An N atom (bonded to C and W; one of 2 alike) of intact adsorbed W(NtBu)2(NMe2)2 on hydroxylated m-HfO<sub>2</sub>(-111) with terminal and bridging OH coverages of 2.3 and 2.3 nm⁻² (at a coverage of 0.57/nm²) was studied in PBEsol ΔSCF on r²SCAN+rVV10 geometries (remark: its lab check passed, but had no case like this; at best metastable, as a reacted form is lower), where its N 1s binding energy (referenced to the vacuum level of the adsorbate-free surface, calibrated to one measured line) equals 402.47 eV.